{"compound": "a shorted capacitor of tetragonal (P4mm) PbTiO3 (001) between RuO2-ended SrRuO3(001) electrodes", "system": "25 cation planes thick, ending in PbO, cubic perovskite SrRuO3 strained to fit the film, abrupt single-domain model", "method": "RPBE on r2SCAN+rVV10 geometries", "remark": "not checked against measurements; carriers spilled into the film in r2SCAN+rVV10, so barriers and fields reflect a pinned band edge, not the interface", "normal component of the electric field within the film (negative if directed against the polarisation) [MV/cm]": -2.5}
{"compound": "surface reaction SiHBr_ads → SiBr_ads + H_ads on single-crystal W(110)", "method": "rev-vdW-DF2", "remark": "this method missed its lab check", "activation energy from the adsorbed reactant [eV]": 0.02}
{"compound": "gas-phase reaction [Ba(NEtMe)2]2 → 2 Ba(NEtMe)2", "method": "PBE0-D3(BJ)", "remark": "not checked against measurements", "dissociation enthalpy at 298 K [kJ mol⁻¹]": 201.7, "molar reaction entropy Δ_rS_m at 298 K and 1 bar [J/(mol K)]": 214}
{"compound": "Li3Zn2Sn4", "space_group": "No. 194", "system": "DFT-r2SCAN optimised crystal structure", "method": "hybrid DFT (HSE06)", "ballistic conductance per unit area across the (0001) plane [×10¹⁵ S/m²]": 0.172, "ballistic conductance per unit area across the (10-10) plane [×10¹⁵ S/m²]": 0.262, "ballistic conductance per unit area across the (11-20) plane [×10¹⁵ S/m²]": 0.256, "ballistic conductance per unit area across the (10-11) plane [×10¹⁵ S/m²]": 0.259}